Calculated properties

compound; symmetry; method; calculated band gap [eV]
Sc4NiBi2; I4/mcm; DFT (r2SCAN); 0.00
Pd5Pt; Cmmm; hybrid DFT (HSE06); 0.00
Rb8Ni3O8; C2/m; hybrid DFT (HSE06); 2.70
Ba2In7Ge; P-4m2; DFT (r2SCAN); 0.00